Relaxed structures from a DFT study of CHC adsorbed on Al/Ir-terminated IrAl(110) precovered with 15.6 Al per nm²

They can include metastable forms and reference structures, such as a clean host or a free molecule. Learned potentials proposed many of the starting structures, and made any amorphous part.

A slab (Al48C2HIr32), relaxed in rev-vdW-DF2 with the first 32 atoms held:
83
Lattice="10.4141 0 0 -3.4714 9.8185 0 0 0 25" pbc="T T F"
Ir 0.868 1.227 6
Al 3.471 1.227 6
Ir 6.075 1.227 6
Al 8.678 1.227 6
Al 0 3.682 6
Ir 2.603 3.682 6
Al 5.207 3.682 6
Ir 7.81 3.682 6
Ir -0.868 6.136 6
Al 1.736 6.136 6
Ir 4.339 6.136 6
Al 6.943 6.136 6
Al -1.736 8.591 6
Ir 0.868 8.591 6
Al 3.471 8.591 6
Ir 6.075 8.591 6
Al 0 0 8.126
Ir 2.603 0 8.126
Al 5.207 0 8.126
Ir 7.81 0 8.126
Ir -0.868 2.455 8.126
Al 1.736 2.455 8.126
Ir 4.339 2.455 8.126
Al 6.943 2.455 8.126
Al -1.736 4.909 8.126
Ir 0.868 4.909 8.126
Al 3.471 4.909 8.126
Ir 6.075 4.909 8.126
Ir -2.603 7.364 8.126
Al 0 7.364 8.126
Ir 2.603 7.364 8.126
Al 5.207 7.364 8.126
Ir 0.864 1.224 10.239
Ir 6.074 1.233 10.247
Ir 2.596 3.686 10.248
Ir 7.805 3.681 10.247
Ir -0.869 6.128 10.243
Ir 4.333 6.142 10.248
Ir 0.875 8.595 10.243
Ir 6.077 8.595 10.239
Al 3.464 1.232 10.27
Al 8.671 1.232 10.276
Al -0.013 3.679 10.265
Al 5.198 3.688 10.279
Al 1.728 6.142 10.269
Al 6.936 6.142 10.27
Al -1.743 8.596 10.263
Al 3.47 8.604 10.265
Al 10.373 0.029 12.349
Al 5.163 0.052 12.349
Al 1.692 2.469 12.324
Al 8.614 4.933 12.349
Al 3.408 4.954 12.348
Al -0.056 7.403 12.306
Al 5.179 7.4 12.324
Al 6.899 2.486 12.36
Ir 2.595 -0.001 12.455
Ir -0.869 2.467 12.46
Ir 4.317 2.472 12.463
Ir 0.841 4.926 12.476
Ir 6.052 4.924 12.463
Ir -2.606 7.372 12.455
Ir 2.579 7.384 12.476
Ir 4.327 9.815 12.46
Al 4.714 4.031 14.507
Al 1.144 6.555 14.512
Al 2.871 1.571 14.556
Al 8.081 1.65 14.65
Al -0.666 4.088 14.618
Al 6.418 6.588 14.556
Al 2.867 9.084 14.618
Al 1.849 3.972 14.733
Al 3.814 6.751 14.733
Al -2.385 9.05 14.667
Al -1.465 6.641 14.848
Al 0.193 8.986 14.847
Al 0.24 1.716 14.889
Al 5.405 9.02 14.889
Al 5.41 1.625 15.006
Al 7.214 4.176 15.006
C 3.429 4.939 15.508
C 2.299 5.739 15.918
H 2.07 5.9 16.983

A slab (Al48C2HIr32), relaxed in rev-vdW-DF2 with the first 32 atoms held:
83
Lattice="10.4141 0 0 -3.4714 9.8185 0 0 0 25" pbc="T T F"
Ir 0.868 1.227 6
Al 3.471 1.227 6
Ir 6.075 1.227 6
Al 8.678 1.227 6
Al 0 3.682 6
Ir 2.603 3.682 6
Al 5.207 3.682 6
Ir 7.81 3.682 6
Ir -0.868 6.136 6
Al 1.736 6.136 6
Ir 4.339 6.136 6
Al 6.943 6.136 6
Al -1.736 8.591 6
Ir 0.868 8.591 6
Al 3.471 8.591 6
Ir 6.075 8.591 6
Al 0 0 8.126
Ir 2.603 0 8.126
Al 5.207 0 8.126
Ir 7.81 0 8.126
Ir -0.868 2.455 8.126
Al 1.736 2.455 8.126
Ir 4.339 2.455 8.126
Al 6.943 2.455 8.126
Al -1.736 4.909 8.126
Ir 0.868 4.909 8.126
Al 3.471 4.909 8.126
Ir 6.075 4.909 8.126
Ir -2.603 7.364 8.126
Al 0 7.364 8.126
Ir 2.603 7.364 8.126
Al 5.207 7.364 8.126
Al 3.456 1.217 10.234
Ir 6.087 1.227 10.225
Ir 2.599 3.699 10.218
Al 5.233 3.709 10.223
Ir 0.861 8.577 10.243
Ir 0.862 1.216 10.252
Al 8.673 1.225 10.282
Al -0.002 3.678 10.264
Ir 7.825 3.673 10.259
Ir -0.873 6.14 10.264
Al 1.729 6.137 10.277
Ir 4.342 6.145 10.259
Al 6.949 6.149 10.281
Al -1.751 8.591 10.284
Al 3.454 8.585 10.265
Ir 6.067 8.591 10.265
Al 5.136 0.068 12.282
Al 1.76 2.475 12.302
Ir 4.355 2.5 12.298
Al -1.724 4.908 12.347
Al 3.455 4.94 12.331
Al 6.916 2.439 12.422
Al -0.042 7.393 12.351
Al 5.149 7.399 12.365
Al 6.899 9.797 12.393
Ir 2.576 0.035 12.474
Ir -0.836 2.397 12.489
Ir 0.883 4.864 12.467
Ir 6.13 4.902 12.453
Ir 2.552 7.38 12.512
Ir 7.79 7.386 12.523
Ir 4.269 9.804 12.464
Al 3.589 1.537 14.415
Al 8.456 1.292 14.537
Al 4.832 3.909 14.458
Al 2.785 9.017 14.51
Al -0.44 3.969 14.617
Al 1.038 6.37 14.618
Al 6.234 6.452 14.584
Al 0.761 1.601 14.738
Al 2.169 3.994 14.829
Al 7.406 4.228 14.844
Al 3.59 6.406 14.803
Al -1.596 6.487 14.829
Al -0.29 8.728 14.811
Al -2.876 8.812 14.95
C 4.675 0.011 15.466
Al 5.031 8.57 15.632
Al 6.404 2.163 15.939
C 4.777 1.145 16.302
H 3.978 1.411 17.014

A slab (Al48C2HIr32), relaxed in rev-vdW-DF2 with the first 32 atoms held:
83
Lattice="10.4141 0 0 -3.4714 9.8185 0 0 0 25" pbc="T T F"
Ir 0.868 1.227 6
Al 3.471 1.227 6
Ir 6.075 1.227 6
Al 8.678 1.227 6
Al 0 3.682 6
Ir 2.603 3.682 6
Al 5.207 3.682 6
Ir 7.81 3.682 6
Ir -0.868 6.136 6
Al 1.736 6.136 6
Ir 4.339 6.136 6
Al 6.943 6.136 6
Al -1.736 8.591 6
Ir 0.868 8.591 6
Al 3.471 8.591 6
Ir 6.075 8.591 6
Al 0 0 8.126
Ir 2.603 0 8.126
Al 5.207 0 8.126
Ir 7.81 0 8.126
Ir -0.868 2.455 8.126
Al 1.736 2.455 8.126
Ir 4.339 2.455 8.126
Al 6.943 2.455 8.126
Al -1.736 4.909 8.126
Ir 0.868 4.909 8.126
Al 3.471 4.909 8.126
Ir 6.075 4.909 8.126
Ir -2.603 7.364 8.126
Al 0 7.364 8.126
Ir 2.603 7.364 8.126
Al 5.207 7.364 8.126
Ir 0.886 1.206 10.232
Ir 2.595 3.684 10.226
Ir 7.802 3.689 10.24
Ir -0.867 6.128 10.232
Al 1.726 6.127 10.244
Ir 4.346 6.137 10.229
Ir 6.077 8.585 10.246
Al 3.479 1.214 10.262
Ir 6.066 1.22 10.259
Al 8.667 1.225 10.269
Al -0.003 3.675 10.256
Al 5.213 3.698 10.251
Al 6.945 6.148 10.276
Al -1.731 8.585 10.278
Ir 0.87 8.601 10.255
Al 3.46 8.605 10.289
Al 10.395 0.037 12.326
Al 1.694 2.447 12.339
Al -1.746 4.941 12.348
Al -0.021 7.366 12.309
Ir -0.86 2.469 12.373
Ir 4.314 2.512 12.356
Al 6.933 2.456 12.357
Ir 0.87 4.864 12.445
Al 3.437 4.966 12.361
Ir 2.569 7.341 12.382
Al 5.167 7.364 12.361
Ir 4.356 9.803 12.447
Ir 2.649 0.017 12.488
Ir 6.098 4.923 12.46
Ir -2.578 7.384 12.469
Al 5.255 0.148 12.699
Al 4.764 3.893 14.441
Al 3.131 1.584 14.527
Al 1.166 6.359 14.53
Al 3.064 8.396 14.567
Al -2.274 9.105 14.573
Al 7.303 1.174 14.729
Al 7.368 3.914 14.693
Al -0.53 4.236 14.652
Al 6.252 6.41 14.74
Al 0.258 8.798 14.711
Al -0.209 1.684 14.766
Al 1.977 3.87 14.826
Al 5.592 9.07 14.769
Al -1.566 6.664 14.928
C 5.459 0.155 14.998
Al 3.616 6.025 15.389
C 4.291 0.614 15.878
Al 5.451 2.206 16.372
H 4.027 0.081 16.809

A slab (Al48Ir32), relaxed in rev-vdW-DF2 with the first 32 atoms held:
80
Lattice="10.4141 0 0 -3.4714 9.8185 0 0 0 25" pbc="T T F"
Ir 0.868 1.227 6
Al 3.471 1.227 6
Ir 6.075 1.227 6
Al 8.678 1.227 6
Al 0 3.682 6
Ir 2.603 3.682 6
Al 5.207 3.682 6
Ir 7.81 3.682 6
Ir -0.868 6.136 6
Al 1.736 6.136 6
Ir 4.339 6.136 6
Al 6.943 6.136 6
Al -1.736 8.591 6
Ir 0.868 8.591 6
Al 3.471 8.591 6
Ir 6.075 8.591 6
Al 0 0 8.126
Ir 2.603 0 8.126
Al 5.207 0 8.126
Ir 7.81 0 8.126
Ir -0.868 2.455 8.126
Al 1.736 2.455 8.126
Ir 4.339 2.455 8.126
Al 6.943 2.455 8.126
Al -1.736 4.909 8.126
Ir 0.868 4.909 8.126
Al 3.471 4.909 8.126
Ir 6.075 4.909 8.126
Ir -2.603 7.364 8.126
Al 0 7.364 8.126
Ir 2.603 7.364 8.126
Al 5.207 7.364 8.126
Ir 0.867 1.228 10.241
Ir 6.074 1.228 10.241
Ir 2.603 3.682 10.241
Ir 7.81 3.682 10.241
Ir -0.869 6.137 10.241
Ir 4.339 6.137 10.241
Ir 0.867 8.592 10.241
Ir 6.074 8.592 10.241
Al 3.466 1.231 10.271
Al 8.673 1.231 10.271
Al -0.005 3.686 10.271
Al 5.202 3.686 10.271
Al 1.73 6.14 10.271
Al 6.937 6.14 10.271
Al -1.741 8.595 10.271
Al 3.466 8.595 10.271
Al 5.173 0.024 12.345
Al 10.379 0.024 12.345
Al 1.702 2.479 12.346
Al 6.909 2.479 12.346
Al 3.437 4.934 12.345
Al 8.644 4.934 12.345
Al -0.034 7.388 12.346
Al 5.173 7.388 12.346
Ir 2.602 0.001 12.449
Ir 7.809 0 12.449
Ir -0.869 2.456 12.449
Ir 4.338 2.456 12.45
Ir 0.866 4.91 12.449
Ir 6.073 4.91 12.45
Ir -2.604 7.365 12.449
Ir 2.602 7.365 12.449
Al 2.875 1.647 14.607
Al 8.082 1.649 14.605
Al -0.595 4.103 14.605
Al 4.612 4.103 14.606
Al 1.141 6.557 14.606
Al 6.348 6.559 14.607
Al -2.331 9.012 14.606
Al 2.876 9.012 14.605
Al 0.234 1.675 14.865
Al 5.44 1.675 14.864
Al 1.971 4.13 14.869
Al 7.177 4.131 14.865
Al -1.5 6.584 14.869
Al 3.706 6.584 14.869
Al 0.234 9.038 14.868
Al 5.441 9.039 14.865
